First-principles data

## gas-phase reaction [In(NMe2)]2 → 2 In(NMe2)
a collision-limit estimate on r2SCAN-D4//PBE0-D3(BJ) results
remark: not checked against measurements
log10 of an upper bound on the high-pressure rate constant in s⁻¹ at 200 °C: 5.7
log10 of an upper bound on the high-pressure rate constant in s⁻¹ at 300 °C: 7.9
log10 of an upper bound on the high-pressure rate constant in s⁻¹ at 400 °C: 9.5

## a-InGaZnO (In:Ga:Zn = 1:3:6), O atom (neighbours Ga at 1.82 Å (which has 3 O), Ga at 1.85 Å (4 O), In at 2.28 Å (5 O); 3.26 Å from the defect) at an O vacancy (charge +1; the missing O was bonded to 1 Ga and 3 Zn; nearest metals Ga at 1.8 Å, Zn at 1.9 Å, Zn at 2.3 Å, Zn at 2.7 Å and Zn at 3.0 Å)
HSE06 on r2SCAN geometries results
remark: not checked against measurements; a learned potential made the glass; this form is never the stable one in HSE06
isotropic component of the ¹⁷O hyperfine tensor: -23.5 MHz
smallest-magnitude principal value of the ¹⁷O hyperfine tensor: -14.6 MHz
principal ¹⁷O hyperfine coupling constant of intermediate magnitude: -15.2 MHz
¹⁷O hyperfine tensor eigenvalue of greatest magnitude: -40.6 MHz

## vulcanite CuTe [Pmmn], r2SCAN structure, axes a < b < c
r2SCAN + spin-orbit coupling results
remark: without dispersion, so weakly bound layers or chains may lie too far apart; the lattice has imaginary phonons at 295 K in one or more functionals
ballistic-limit conductance per cross-sectional area, current crossing the (111) plane: 0.587 ×10¹⁵ S/m²

## SiHCl<sub>3</sub> on the Si(100)-(2×1):Cl surface, one Cl on every dimer atom, coverage 0.85 per nm², intact
HSE06-D3//r2SCAN+rVV10 results
remark: not checked against measurements
binding energy to the surface (negative if bound): -0.33 eV

## Mn/Mo(110) (single adatom)
r2SCAN+rVV10 results
remark: this method missed its lab check on barriers
lowest hopping diffusion barrier: 0.270 eV

## Si<sub>0.5</sub>Ge<sub>0.5</sub>(100)-(2×1):H with one H per dimer atom, F atom (in F2N; bonded to N; one of 2 alike) of reacted NF3 (split into F2N (on Ge) and F (on Si)), coverage 0.82 per nm²
HSE06 ΔSCF on r2SCAN+rVV10 geometries results
remark: one random arrangement of the alloy; other products may be lower; less sure, as electrons probably drifted into a level that the hole pulls down
F 1s binding energy (referenced to the vacuum level of the adsorbate-free surface, calibrated to one measured line): 690.39 eV

## β-Si<sub>3</sub>N<sub>4</sub>(0001) with 6.0 × 10¹⁴ OH/cm² and 6.0 × 10¹⁴ NH/cm², etch step (*N)2(*NH)Si(OH) + HF(g) → (*N)2(*NH)SiF + H2O(g) (HF replacing OH, with a neighbouring group of the surface as the proton's relay), 1.50 nm² cell
rev-vdW-DF2//r2SCAN+rVV10 results
remark: not checked against measurements; the surface is metastable, as it has a lower form
energy change on adsorption of the intact reactant (negative if bound): -0.54 eV
E<sub>rxn</sub> (non-interacting products minus non-interacting reactants): -0.27 eV
ΔE<sub>rxn</sub> from isolated reactants to adsorbed products (before desorption): -0.77 eV
desorption energy of the gas-phase product: 0.49 eV

## OH-terminated wurtzite ZnO(0001) (5.6 bridging OH nm⁻²), band of the bend of OH bonded to Mo and Zn (the lower in wavenumber of 2 such; one mode per cell) at the reacting site after the step O-H* + MoO2Cl2 → O-MoO2Cl* + HCl, 1.1 nm² cell
r2SCAN+rVV10 results
remark: the slab has an unscreened polarization field; the product may have lower forms
proportion of the band due to the named motion: 75 %

## a-InGaZnO (In:Ga:Zn = 1:2:1), O atom (bonded to 2 Ga and 1 Zn; 3.15 Å from the defect) at interstitial H (charge +1; as a hydroxyl; nearest metals Ga at 2.4 Å, Ga at 2.4 Å, Ga at 2.7 Å, Ga at 2.8 Å and Ga at 3.2 Å)
DFT (r2SCAN) results
remark: not checked against measurements; a learned potential made the glass; includes a lasting rearrangement of the glass; without the cell's charged background, about 0.2 eV higher per unit of positive charge; with the core hole its sign may differ
initial-state O 1s core-level binding energy shift relative to the O average in the defect-free film: 0.33 eV
initial-state contribution to the O 1s binding energy shift, referenced to the same atom with no defect present: 0.26 eV

## gaseous Ir(MeCp)(cod)⁻, doublet, anion of: (1,5-cyclooctadiene)(methylcyclopentadienyl)iridium
ωB97X-D3(BJ) results
remark: the ion is at best metastable
shortest central atom–ligand distance d(Ir–C): 2.094 Å
longest Ir–C distance from the central atom to a ligand: 2.848 Å
MeCp-Ir-cod angle: 176 degrees

## amorphous Al<sub>2</sub>O<sub>3</sub> with 7.2×10¹⁴ OH/cm², reaction [C2H3O2]* + MoF6 → F* + [C2H3O2]MoF5* at a full inhibitor layer of acetic acid (bound by AcOH + OH* → C2H3O2* + H2O; 5.4 per nm²), 1.11 nm² cell
r2SCAN+rVV10 results
remark: not checked against measurements; one patch of a glass that a learned potential made; other bonds change too; the reference layer relaxed to a lower form; the slab has a lower form
energy change of reaction from isolated reactants to adsorbed products: 1.15 eV

## Hf(NMe2)4 adsorbed on bare amorphous InGaZnO4, coverage 0.86 per nm², intact
r2SCAN+rVV10 results
remark: partly dissociated, with a bond stretched by over 18%; one small patch, and a learned potential made the glass
largest C-H bond length change, adsorbed minus free molecule: -0.012 Å

## HfO2/SiO2 on Si(001), added F atom (bonded to 1 Si at 1.60 Å; 0.4 Å into the amorphous SiO2 from the Si/SiO2 interface at the channel's upper face) at a Si dangling bond (backed by two Si and one O) with added F (charge 0; 0.2 Å into the Si from the Si/SiO2 interface at the channel's upper face) in a stack
r2SCAN ΔSCF on HSE06 geometries results
remark: atoms' shifts narrowly missed their lab check; one small model of the interface
XPS binding energy of F 1s from the silicon valence-band edge, calibrated to a single measured peak: 685.50 eV

## adsorbate-free Ru (0001) facet, C atom (in CO; bonded to O, and to 3 Ru of the surface) of reacted W(CO)6 (split into C5O5W (on Ru) and CO (on Ru)), coverage 0.99 per nm²
r2SCAN ΔSCF on r2SCAN+rVV10 geometries results
remark: its lab check passed, but had no case like this; other products may be lower
C 1s core-level binding energy relative to E<sub>F</sub> (calibrated against one experimental peak): 285.07 eV

## the gas-phase dissociative electron attachment e⁻ + FeCl2(CO)2 → FeCl(CO)2⁻ + Cl
r2SCAN-D4//ωB97X-D3(BJ) results
remark: not checked against measurements
0 K thermochemical threshold energy: 0.57 eV

## Si vacancy on the Si-terminated (101) surface of MnP-type NiSi, top atoms shifted to the lowest form found in the cut's own cell
RPBE results
remark: the same calculation in r2SCAN missed its lab check on pure metals' adatoms; this form of the face wouldn't be stable in equilibrium
migration energy barrier in the [010] direction: 0.26 eV
activation energy for diffusion along [010] (formation + migration), stoichiometric crystal at 300 °C: 0.76 eV

## amorphous Ga2O3, O atom (bonded to 3 Ga; 2.92 Å from the defect) at interstitial H (charge +1; as a hydroxyl; nearest metals Ga at 2.3 Å, Ga at 2.3 Å, Ga at 2.8 Å, Ga at 2.8 Å and Ga at 3.2 Å)
HSE06 on r2SCAN geometries results
remark: such values missed their lab check; a learned potential made the glass
C_Q(¹⁷O): 4.00 MHz

## Rh_4 cluster on TiN(111) with NH at 100% of the next-layer N sites
r2SCAN+rVV10 results
remark: an idealized termination; this method missed its lab check; reactions weren't searched for, so a lower one may exist
relative energy of the surface-bond-cleaving geometry versus the lowest-lying intact geometry: -2.31 eV

## clean Ru(0001) vs. methylated amorphous SiO<sub>2</sub> as a proxy for SiOCH, with Si-CH<sub>3</sub> and OH densities of 2.8 and 1.4 nm⁻², initial uptake of (1-ethyl-1,4-cyclohexadiene)(ethylbenzene)ruthenium after the inhibitor (dimethylamino)trimethylsilane (100 Pa; a full layer wherever it stays), precursor at 10 Pa
transition-state theory on r2SCAN+rVV10 (no better than guessing on published processes) results
remark: this method missed its lab check on sticking probabilities; first steps on ideal surfaces, not a film's selectivity; one patch of a glass that a learned potential made; the slab may have a lower form; this approach missed its lab check on selectivity; uptake on Ru(0001) is rough; uptake on SiOCH may be too low
orders of magnitude by which uptake on Ru(0001) is faster than on SiOCH at 150 °C: -4.3
orders of magnitude by which uptake on Ru(0001) is faster than on SiOCH at 250 °C: -2.8

## bare (110) face of tungsten, reaction [C4H7O]* + Mo(CO)6 → [C4H7O]Mo(CO)5* + CO at a full inhibitor layer of butanal (bound by butanal → C4H7O* + ½ H2; 4.0 per nm²), 1.48 nm² cell, gas at 10 Pa
transition-state theory on optB88-vdW//r2SCAN+rVV10 results
remark: not checked against measurements; from a constrained structure, not a true saddle; the separated products may be too high; with estimated vibrations
log10(net TOF / s⁻¹) at 150 °C, without competing reactions: -19.7
log10(net TOF / s⁻¹) at 250 °C, without competing reactions: -16.4
log10(net TOF / s⁻¹) at 350 °C, without competing reactions: -14.2

## ring opening of adsorbed cyclo[CCCH<sub>2</sub>CHCCCH<sub>2</sub>CH] to CCH<sub>2</sub>CHCCCH<sub>2</sub>CHC* on Ir(111)
optB88-vdW//rev-vdW-DF2 results
remark: not checked against measurements
reaction energy with each species adsorbed separately: -0.55 eV

## ferroelectric LiTaO3 [R3c], interstitial W
DFT (r2SCAN) results
remark: the spin is unsure; a lower state may be missing; the guest may have taken a host atom's site
on-site magnetic moment of W in the +4 charge state, integrated over the PAW sphere: 1.56 μ_B
on-site magnetic moment of W in the +3 charge state, integrated over the PAW sphere: 2.21 μ_B
on-site magnetic moment of W in the +2 charge state, integrated over the PAW sphere: 1.56 μ_B

## an adlayer of atomic H on Si-terminated Mo5Si3(110), 1.01 nm² cell
harmonic free energies on rev-vdW-DF2 results
remark: not checked against measurements; rough, and ignores reactions
thermodynamic equilibrium coverage (T = 200 °C, p = 10 Pa H<sub>2</sub>): 1.0 per nm²
thermodynamic equilibrium coverage (T = 300 °C, p = 10 Pa H<sub>2</sub>): 0.0 per nm²
thermodynamic equilibrium coverage (T = 400 °C, p = 10 Pa H<sub>2</sub>): 0.0 per nm²

## amorphous HfO<sub>2</sub> with 6.7×10¹⁴ OH/cm², reaction [C6H13S]* + HfCp(NMe2)3 → NMe2* + [C6H13S]Hf(C5H5)(NMe2)2 (HfCp(NMe2)3 = (cyclopentadienyl)tris(dimethylamido)hafnium) at a full inhibitor layer of hexanethiol (bound by HexSH + OH* → C6H13S* + H2O; 4.2 per nm²), 1.19 nm² cell, gas at 10 Pa
transition-state theory on r2SCAN+rVV10 results
remark: not checked against measurements; a higher saddle may lie on the way; from a constrained structure, not a true saddle; one patch of a glass that a learned potential made; with estimated vibrations
Arrhenius activation energy referenced to the adsorbed state at 250 °C: 2.82 eV
log10 of the attempt frequency for reaction from the adsorbed state in s⁻¹ at 250 °C: 8.1
log10[k(250 °C)/s⁻¹] for the adsorbed precursor state reacting: -19.0
log10 of the reaction probability per surface collision at 250 °C: -32.6

## bare (111) face of copper, reaction Zr(NMe2)4 → C8H23N4Zr* + H* (by C-H scission; Zr(NMe2)4 = tetrakis(dimethylamido)zirconium), 0.88 nm² cell
RPBE//r2SCAN+rVV10 results
remark: r2SCAN+rVV10 missed its lab check on barriers; crowded by its periodic images
activation barrier from the adsorbed state: 0.56 eV
energy of the transition state with respect to the separated reactants: 2.10 eV

## Si<sub>3</sub>H<sub>8</sub>* on Si-terminated t-WSi<sub>2</sub>(112)
rev-vdW-DF2 results
remark: this method missed its lab check
ΔE<sub>ads</sub> (negative for stable adsorption): -0.54 eV
formation energy (reference species: SiH<sub>4</sub>(g), H<sub>2</sub>(g)): -0.38 eV

## pair of neutral Li and Nb atoms in vacuum, lowest electronic state found, relative to the separate atoms
scalar-relativistic MP2 results
remark: not checked against measurements
interatomic potential at 0.1 Å: 8466.6 eV
interatomic potential at 0.125 Å: 5850.1 eV
interatomic potential at 0.15 Å: 4231.6 eV
interatomic potential at 0.2 Å: 2460.2 eV
interatomic potential at 0.25 Å: 1593.5 eV
interatomic potential at 0.3 Å: 1101.7 eV

## an adlayer of atomic C on Rh(111), 1.01 nm² cell
rev-vdW-DF2 results
E<sub>f</sub> per adsorbate at 11.9 nm⁻² (average, referenced to CH<sub>4</sub>(g) and H<sub>2</sub>(g)): 2.48 eV

## C in place of one Si atom 3.1 Å below the Si-terminated C54-TiSi2(111) surface, axes a < b < c, C relaxes off the site
RPBE on rescaled rev-vdW-DF2 geometries results
remark: the same calculation in rev-vdW-DF2 missed its lab check on pure metals; the clean surface is partly reconstructed
formation energy of substitutional C at the Si site with respect to CH<sub>4</sub>(g) − 2 H<sub>2</sub>(g) and Si(s): 3.95 eV
energy of the impurity at this site relative to the same kind of site 4.4 Å deep (negative means more stable here): -0.25 eV

## a-InGaZnO (In:Ga:Zn = 5:1:6), O atom (bonded to 4 Zn at 1.89 to 2.03 Å) (the higher in coupling of 2 such), defect-free, quenched sample 2
DFT (r2SCAN) results
remark: such values missed their lab check; a learned potential made the glass
C_Q(¹⁷O): 2.14 MHz
EFG tensor asymmetry: 0.87

## Cl-substituted 2H-MoSe<sub>2</sub> (P63/mmc, 2.08% of Se replaced, N_Cl = 6.7×10²⁰ cm⁻³), bulk layered crystal, periodic array of neutral dopants, at the undoped r2SCAN+rVV10 lattice, no spin-orbit coupling
LAK on r2SCAN+rVV10 geometries results
remark: not checked against measurements
Fermi level position above the conduction band edge of the undoped host in the rigid-band approximation (RBA) at the same electron count: 0.130 eV
rigid-band density of states at the Fermi level of the undoped host at the same electron concentration: 8.2e+21 per eV per cm³

## amorphous ternary oxide containing indium and zinc in a mole ratio of 2 to 1, In atom (bonded to 5 O; 3.60 Å from the defect) at an O vacancy (charge 0; the missing O was bonded to 3 In; nearest metals In at 1.6 Å, In at 2.0 Å, In at 2.3 Å, In at 3.6 Å and In at 3.6 Å)
DFT (r2SCAN) results
remark: such values missed their lab check, which had only other elements; a learned potential made the glass; it may ionize in a larger cell; the sign means little, as η is near 1
¹¹⁵In quadrupole coupling C_Q (eQV_zz/h): 178 MHz
EFG tensor asymmetry: 0.95